At the PBEsol level, Ge2O6ScTa in Pmm2 shows a hole effective mass (harmonic mean over directions) of 0.770 mₑ. At the r2SCAN+rVV10 level, Mg2O8Pd3 in P6_3mc ([1-100], [0001] shear strain component = +2.25%) (remark: doubtful: the k-points may have missed a band edge, or a crossing of bands) shows a hole effective mass (harmonic mean over directions) of 4.219 mₑ. At the LDA level, ordered SnS1.75Se0.25 in Cm shows a hole effective mass (harmonic mean over directions) of 0.546 mₑ. According to r2SCAN, LuTa3O9 in P21/m (remark: doubtful) has a hole effective mass (harmonic mean over directions) of 1.192 mₑ. At the PBEsol level, Al3GaIn2N6 in Cm ([100], [010] shear strain component = +1.5%) (remark: doubtful) shows a hole effective mass (harmonic mean over directions) of 1.125 mₑ. According to PBE, O3SrTi in Imma (-1.6% (001) biaxial strain) (remark: doubtful) has a hole effective mass (harmonic mean over directions) of 1.503 mₑ. At the PBEsol level, NaBrF2 in R-3m (remark: doubtful) shows a hole effective mass (harmonic mean over directions) of 2.676 mₑ. At the PBE level, Li3PS4 in I-42m shows a hole effective mass (harmonic mean over directions) of 1.437 mₑ. At the optB88-vdW level, SrCaAsI in Pmm2 (+0.5% biaxial strain in the (001) plane) shows a hole effective mass (harmonic mean over directions) of 0.850 mₑ. At the PBE+D3(BJ) level, ordered AlAs0.4Sb0.6 in I-4m2 shows a hole effective mass (harmonic mean over directions) of 0.194 mₑ, a G_VRH of 33.93 GPa, a Young's modulus (Voigt–Reuss–Hill average) of 85.69 GPa, a single-crystal elastic constant C11 of 112.5 GPa and a single-crystal elastic constant C12 of 24.01 GPa. According to PBE+D3(BJ), CO8Si2Sn in C2 (+3% (010) biaxial strain) (remark: doubtful) has a hole effective mass (harmonic mean over directions) of 3.446 mₑ. At the PBE+D3 level, ordered In0.25Ga0.75Te in P3m1 (remark: doubtful: the gap is so narrow that the bands may be inverted) shows a hole effective mass (harmonic mean over directions) of 0.102 mₑ.